Calculated properties

NV (P6̄m2), F trapped at a vacancy of V, fluorine with 2 V and 4 N in its coordination shell by RPBE on rescaled r2SCAN geometries (remark: not checked against measurements) → vacancy trapping energy of interstitial fluorine neglecting zero-point energy (positive when trapping is favorable) 2.36 eV, F–vacancy binding energy (relative to interstitial F, positive for attraction, with r2SCAN ZPE correction) 2.38 eV